With r2SCAN+rVV10, we obtain for orthorhombic Pbca (antipolar) ZrO₂ doped with Sc at a 6.25% cation-site fraction and O-deficient through 1.56% compensating and 3.12% uncompensated O-site vacancies (stress-free, Zr₃₀Sc₂O₆₁ SQS supercell, one configuration) a volume per cation of 33.48 Å^3.

With r2SCAN+rVV10, we obtain for orthorhombic antipolar HfO₂ (space group No. 61, Pbca) containing titanium on 12.5% of its cation sites (on a (111) polar-phase template at +2% epitaxial strain, in its own energetically favored orientation, one Hf₂₈Ti₄O₆₄ quasirandom configuration) a volume per cation of 33.09 Å^3 and a σ∥ (mean in-plane stress, tensile positive) of 8.6 GPa.

With r2SCAN+rVV10, we obtain for antipolar orthorhombic (Pbca) ZrO2 with Gd on 12.5% of the cation sites and F on 6.25% of the anion sites (stress-free, one quasi-random Zr28Gd4O60F4 cell) a volume per cation of 34.72 Å^3.

With r2SCAN+rVV10, we obtain for polar orthorhombic (Pca21) HfO2 with Sn on 6.25% of the cation sites ((001) film at 0% biaxial strain, one quasi-random Hf30Sn2O64 cell, uniform polarization reversal with oxygen crossing the cation planes, through Pbcm) a volume per cation at the transition state of 32.29 Å^3 and a calculated band gap Eg (at the transition state) of 4.49 eV.

With r2SCAN+rVV10, we obtain for 6.25 cat% Al-doped polar orthorhombic ZrO₂ (Pca21) with charge-compensating vacancies on 1.56% of the oxygen sites and dopants sequentially filling neighboring cation layers perpendicular to the c axis (unstrained Zr₃₀Al₂O₆₃ supercell) a volume per cation of 33.66 Å^3 and an average anion off-centering along the polar direction, relative to the fluorite sites of 0.251 Å.

With r2SCAN+rVV10, we obtain for antipolar orthorhombic (Pbca) Hf₀.₅Zr₀.₅O₂ doped with 18.8 cat.% Tb, charge-compensated by oxygen vacancies on 4.69% of the O sites (stress-free, Hf₁₃Zr₁₃Tb₆O₆₁ SQS supercell, one configuration) (remark: the antipolar phase is strongly distorted; a more distorted form of the stress-free antipolar phase is lower) a volume per cation of 34.41 Å^3.

With r2SCAN+rVV10, we obtain for tetragonal (P42/nmc) Hf0.5Zr0.5O2 with Al on 6.25% of the cation sites and P on 6.25% of the cation sites (stress-free, one quasi-random Hf14Zr14Al2P2O64 cell) (remark: the tetragonal cell is distorted, and is tetragonal only on average) a volume per cation of 33.09 Å^3.

Calculations on antipolar orthorhombic (Pbca) ZrO2 with La on 6.25% of the cation sites and compensating vacancies on 1.56% of the O sites (clamped to the polar phase's (001) plane at +3% biaxial strain, in its own lowest orientation, one quasi-random Zr30La2O63 cell) with r2SCAN+rVV10 yield a volume per cation of 35.32 Å^3 and a σ∥ (mean in-plane stress, tensile positive) of 9.4 GPa.

With r2SCAN+rVV10, we obtain for the polar Pca2₁ phase of Hf₀.₅Zr₀.₅O₂ with 3.12 cat.% Ca and 3.12 cat.% W (stress-free, Hf₁₅Zr₁₅CaWO₆₄ SQS supercell, one configuration) a volume per cation of 33.59 Å^3 and an average anion off-centering along the polar direction, relative to the fluorite sites of 0.284 Å.

Calculations on wurtzite-type ZnO with lithium substituted on 4.17% and scandium on 4.17% of the cation sites (σ = 0, Zn₄₄Li₂Sc₂O₄₈ SQS (one configuration), homogeneous P reversal, wurtzite → h-BN-like → inverted wurtzite) with r2SCAN+rVV10 yield a volume per cation at the transition state of 22.46 Å^3, a c/a ratio at the transition state of 1.300 and a calculated band gap Eg (at the transition state) of 1.48 eV.

Calculations on cubic zinc blende Zn₀.₆₇Mg₀.₃₃O with Se replacing 4.17% of the anions (stress-free, Zn₃₂Mg₁₆O₄₆Se₂ SQS supercell, one configuration) with r2SCAN+rVV10 yield a volume per cation of 24.07 Å^3.

Calculations on planar-constrained hexagonal h-GaN with 16.7% of the cations replaced by Ca and 16.7% by Ti (+2% biaxial strain relative to the wurtzite phase's (0001) plane, one Ga₃₂Ca₈Ti₈N₄₈ SQS cell) with r2SCAN+rVV10 yield a volume per cation of 23.31 Å^3, a ratio of lattice constants c/a of 1.412 and a σ∥ (mean in-plane stress, tensile positive) of -9.2 GPa.

Calculations on Al/V co-doped orthorhombic Pbcn HfO₂ with 9.38% Al and 9.38% V on the cation sites (stress-free, Hf₂₆Al₃V₃O₆₄ SQS supercell, one configuration) with r2SCAN+rVV10 yield a volume per cation of 34.80 Å^3.

Calculations on polar Pca2₁ HfO₂ containing Er on 6.25% of cation sites together with compensating O-site vacancies on 1.56% of O sites (ε = -2% (biaxial), (001) film, Hf₃₀Er₂O₆₃ SQS supercell, uniform P reversal along the tetragonal-mediated path) with r2SCAN+rVV10 (remark: 4f levels left out) yield a volume per cation at the transition state of 32.52 Å^3 and a calculated band gap Eg (at the transition state) of 4.31 eV.

Calculations on polar Pca2₁ ZrO₂ containing Nd on 6.25% of cation sites together with compensating O-site vacancies on 1.56% of O sites (ε = -2% (biaxial), (111) film, Zr₃₀Nd₂O₆₃ SQS supercell, uniform P reversal, spacer and polar layers trading places) with r2SCAN+rVV10 (remark: 4f levels left out) yield a volume per cation at the transition state of 33.94 Å^3 and a calculated band gap Eg (at the transition state) of 3.87 eV.

Calculations on wurtzite-type GaN with lithium substituted on 4.17% and titanium on 8.33% of the cation sites (zero external stress, single Ga₄₂Ti₄Li₂N₄₈ SQS cell, lowest-lying free (unconstrained) switching path found, 48-f.u. cell) with r2SCAN+rVV10 yield a volume per cation at the transition state of 23.30 Å^3, a c/a ratio at the transition state of 1.641 and a calculated band gap Eg (at the transition state) of 2.09 eV.

Calculations on polar Pca2₁ HfO₂ containing In on 6.25% of cation sites together with compensating O-site vacancies on 1.56% of O sites (+2% biaxially strained (111) film, disorder represented by a single Hf₃₀In₂O₆₃ SQS, concerted polarization flip via Pbcm as the oxygens pass between cations from one side of their plane to the other) with r2SCAN+rVV10 yield a volume per cation at the transition state of 33.64 Å^3 and a calculated band gap Eg (at the transition state) of 3.88 eV.

Calculations on the tetragonal polymorph of ZrO₂ (P42/nmc) with 12.5% of its cation sites taken by La and 6.25% by Mo (stress-free, Zr₂₆La₄Mo₂O₆₄ SQS supercell, one configuration) with r2SCAN+rVV10 (remark: the tetragonal cell is distorted, and is tetragonal only on average) yield a volume per cation of 35.31 Å^3.

With r2SCAN+rVV10, we obtain for wurtzite-type AlN with zinc substituted on 16.7% and zirconium on 16.7% of the cation sites (biaxially strained (+3%) (0001) film, single Al₃₂Zn₈Zr₈N₄₈ SQS, coherent polarization reversal through the layered hexagonal phase) a volume per cation at the transition state of 21.30 Å^3, a c/a ratio at the transition state of 1.348 and a calculated band gap Eg (at the transition state) of 0.84 eV.

Calculations on polar orthorhombic (Pca21) Hf0.5Zr0.5O2 with Be on 3.12% of the cation sites and compensating vacancies on 1.56% of the O sites ((111) film at +2% biaxial strain, one quasi-random Zr16Hf15BeO63 cell, uniform polarization reversal with oxygen crossing the cation planes, through Pbcm) with r2SCAN+rVV10 yield a volume per cation at the transition state of 33.77 Å^3 and a calculated band gap Eg (at the transition state) of 3.99 eV.

With r2SCAN+rVV10, we obtain for wurtzite-type ZnO substituted with lithium on 4.17% of the cation sites and compensating oxygen vacancies on 2.08% of the oxygen sites (stress-free, Zn₄₆Li₂O₄₇ SQS supercell, one configuration) a volume per cation of 23.46 Å^3, a ratio of lattice constants c/a of 1.608 and a ⟨u⟩ of 0.3811.

Calculations on Be/Ti co-doped zinc-blende GaN (8.33% Be and 8.33% Ti, as fractions of cation sites) (stress-free, Ga₄₀Be₄Ti₄N₄₈ SQS supercell, one configuration) with r2SCAN+rVV10 yield a volume per cation of 22.15 Å^3.

With r2SCAN+rVV10, we obtain for wurtzite GaN with Zn on 25% of the cation sites and Mo on 8.33% of the cation sites (stress-free, one quasi-random Ga32Zn12Mo4N48 cell, lowest unconstrained path found for polarization reversal in 48 formula units) (remark: an electronic state is unsure) a volume per cation at the transition state of 23.98 Å^3 and a c/a ratio at the transition state of 1.642.

Calculations on the polar Pca2₁ phase of ZrO₂ with 6.25 cat.% La and 3.12 cat.% Mo (no applied stress, one quasirandom Zr₂₉La₂MoO₆₄ supercell, single-domain homogeneous reversal, Pbcm-mediated, O crossing from one side of the cation planes to the other) with r2SCAN+rVV10 yield a volume per cation at the transition state of 33.80 Å^3 and a calculated band gap Eg (at the transition state) of 2.23 eV.

With r2SCAN+rVV10, we obtain for polar Pca2₁ HfO₂ containing Sc on 6.25% of cation sites together with compensating O-site vacancies on 1.56% of O sites (on a (001) polar-phase template at +1% epitaxial strain, in its own energetically favored orientation, one Hf₃₀Sc₂O₆₃ quasirandom configuration) a volume per cation of 33.40 Å^3 and a σ∥ (mean in-plane stress, tensile positive) of 2.5 GPa.

With r2SCAN+rVV10, we obtain for polar orthorhombic (Pca21) HfO₂ with N on 3.12% of the anion sites and compensating vacancies on 1.56% of the O sites ((111) film, biaxial strain of 0%, Hf₃₂O₆₁N₂ cell, uniform switching where the spacer layers take over the polar role and vice versa) (remark: another path to the same state is lower) a volume per cation at the transition state of 34.67 Å^3 and a calculated band gap Eg (at the transition state) of 3.70 eV.

With r2SCAN+rVV10, we obtain for polar orthorhombic (Pca21) HfO2 with Be on 3.12% of the cation sites and compensating vacancies on 1.56% of the O sites ((001) film at +2% biaxial strain, one quasi-random Hf31BeO63 cell, lowest unconstrained path found for polarization reversal in 32 formula units) a volume per cation at the transition state of 34.35 Å^3 and a calculated band gap Eg (at the transition state) of 4.41 eV.

With r2SCAN+rVV10, we obtain for wurtzite-type GaN with beryllium substituted on 4.17% and titanium on 4.17% of the cation sites (σ = 0, Ga₄₄Be₂Ti₂N₄₈ SQS (one configuration), homogeneous P reversal, wurtzite → h-BN-like → inverted wurtzite) a volume per cation at the transition state of 22.02 Å^3, a c/a ratio at the transition state of 1.434 and a calculated band gap Eg (at the transition state) of 2.03 eV.

Calculations on P42/nmc-phase Hf₀.₇₅Zr₀.₂₅O₂ whose cation sites are 6.25% Gd and whose O sites are 1.56% vacant, the vacancies compensating the dopant (stress-free, Hf₂₃Zr₇Gd₂O₆₃ SQS supercell, one configuration) with r2SCAN+rVV10 yield a volume per cation of 33.36 Å^3.

With r2SCAN+rVV10, we obtain for polar orthorhombic (Pca21) HfO2 with Y on 12.5% of the cation sites and W on 6.25% of the cation sites (stress-free, one quasi-random Hf26Y4W2O64 cell, uniform polarization reversal with the polar and spacer layers swapping roles) (remark: another path to the same state is lower) a volume per cation at the transition state of 35.92 Å^3 and a calculated band gap Eg (at the transition state) of 3.07 eV.

With r2SCAN+rVV10, we obtain for wurtzite ZnO with Al on 4.17% of the cation sites and compensating vacancies on 2.08% of the cation sites (stress-free, one quasi-random Zn45Al2O48 cell) a volume per cation of 23.22 Å^3, a ratio of lattice constants c/a of 1.610 and a ⟨u⟩ of 0.3803.

Calculations on polar Pca2₁ Hf₀.₅Zr₀.₅O₂ containing Sc on 12.5% of cation sites together with compensating O-site vacancies on 3.12% of O sites ((001) layer, -2% biaxial strain, one quasi-random Hf₁₄Zr₁₄Sc₄O₆₂ structure, lowest polarization-inversion path found with no constraint on the path, 32 formula units) with r2SCAN+rVV10 (remark: the polar phase is strongly distorted) yield a volume per cation at the transition state of 32.42 Å^3 and a calculated band gap Eg (at the transition state) of 4.25 eV.